Computed values

PBEsol ΔSCF on r2SCAN geometries gives an added Si atom (bonded to 4 O at 1.62 to 1.72 Å; 2.9 Å into the amorphous Al2O3 from the electrode's outer plane) at Si on Al's site (2.9 Å into the amorphous Al2O3 from the electrode's outer plane) in a stack of TaN(001)/a-Al₂O₃/TaN(001) MIM structure with 4.8 added oxygen atoms per nm² (remark: atoms' shifts narrowly missed their lab check; one small model of the interface; the stack has a lower, rebuilt form; the oxide's binding energies are probably too high) a Si 2p CEBE (zero at EF, scale calibrated to one measured line) of 103.26 eV.